Computed values

ReMnCd2O6 [Fm-3m, cubic] by r2SCAN meta-GGA (remark: doubtful) -> calculated energy band gap 0.00 eV
Ru5MnSi4 [P4/mmm, tetragonal] by HSE06 hybrid DFT (remark: not the ground state) -> calculated energy band gap 0.00 eV